Calculated properties

RuH<sub>2</sub>(PF<sub>3</sub>)<sub>4</sub>/RuAl(100) (Al termination, C<sub>2</sub>H<sub>5</sub> precoverage 4.3 nm⁻²), A = 1.61 nm² / RPBE//rev-vdW-DF2 (remark: the same calculation in rev-vdW-DF2 missed its lab check on clean surfaces; an adsorbed state may be short-lived; only a state on top of the layer, and a chemisorbed one may have been missed) / adsorption energy (negative values indicate binding): 0.33 eV
Ni(iPr-dad)2 adsorbed on Ni/Si-terminated NiSi(111) precovered with 2.6 Si per nm², 1.54 nm² cell, iPr-dad: 1,4-diisopropyl-1,4-diazabutadiene / rev-vdW-DF2 (remark: this method missed its lab check on clean surfaces) / adsorption energy (negative values indicate binding): -1.80 eV
Ta(NtBu)(NEt2)3 adsorbed on bare bixbyite In2O3(111), coverage 0.56 per nm², intact / r2SCAN+rVV10 (remark: not checked against measurements) / E<sub>ads</sub> (negative for stable adsorption): -2.64 eV
cyclo[CH2CHCHCH2CHCHCHCH] adsorbed on Rh(100) / optB88-vdW//rev-vdW-DF2 (remark: the same calculation in rev-vdW-DF2 missed its lab check) / adsorption energy (negative values indicate binding): -3.57 eV / formation energy referenced to gas-phase CH<sub>4</sub> and H<sub>2</sub>: 5.80 eV
SiH3(NMe2) adsorbed on bare Au(111), coverage 0.86 per nm², intact / vdW-DF2 (remark: the same calculation in r2SCAN+rVV10 missed its lab check; the real surface's reconstruction is left out) / E<sub>ads</sub> (negative for stable adsorption): -0.61 eV
N<sub>2</sub> adsorbed on a Ru(0001) slab already carrying 1.9 chd per nm², 1.59 nm² cell, chd: 1,3-cyclohexadiene / r2SCAN+rVV10//rev-vdW-DF2 (remark: the same calculation in rev-vdW-DF2 missed its lab check on clean surfaces) / adsorption energy (negative values indicate binding): -0.75 eV
Br adatom on Si-precovered (11.8 per nm²), Si-terminated Mo<sub>3</sub>Si(110), A = 1.35 nm² / RPBE//rev-vdW-DF2 (remark: the same calculation in rev-vdW-DF2 missed its lab check on clean surfaces; the surface itself rearranges) / adsorption energy (negative values indicate binding): -2.71 eV / change in E<sub>ads</sub> with respect to the pristine surface (positive = less strongly bound): -0.27 eV
RuCp2 adsorbed on chlorinated α-Al2O3(0001), with 5.1 terminal Cl and 5.1 bridging OH per nm², intact molecule, surface coverage 0.73 nm^-2 / HSE06-D3//r2SCAN+rVV10 (remark: not checked against measurements) / E<sub>ads</sub> (negative for stable adsorption): -0.40 eV
W(CO)<sub>6</sub>(ads) on freestanding ML-WSe<sub>2</sub>, intact molecule, surface coverage 0.66 nm^-2 / HSE06-D3//r2SCAN+rVV10 (remark: not checked against measurements) / E<sub>ads</sub> (negative for stable adsorption): -0.65 eV
AlHMe2 adsorbed on bare monoclinic ZrO2(-111), intact molecule, surface coverage 0.75 nm^-2 / RPBE-D3//r2SCAN+rVV10 (remark: not checked against measurements; counts from the monomer, though the vapour can be largely dimers) / E<sub>ads</sub> (negative for stable adsorption): -2.21 eV
Ti(NMe2)4 adsorbed on bare hexagonal La2O3(0001), intact molecule, surface coverage 0.83 nm^-2 / RPBE-D3//r2SCAN+rVV10 (remark: not checked against measurements) / E<sub>ads</sub> (negative for stable adsorption): -1.51 eV
Sc(Me-amd)Cp2 adsorbed on Sc/Si-terminated ScSi(010) (axes c < a < b), Me-amd: N,N'-dimethylacetamidinate / optB88-vdW//rev-vdW-DF2 (remark: the same calculation in rev-vdW-DF2 missed its lab check; an adsorbate's ring lies on the surface, and has nearly left its metal; some starts fell apart, so it may be short-lived) / adsorption energy (negative values indicate binding): -2.80 eV / E<sub>f</sub> (vs. Sc(s), CH<sub>4</sub>(g), NH<sub>3</sub>(g), H<sub>2</sub>(g)): 9.35 eV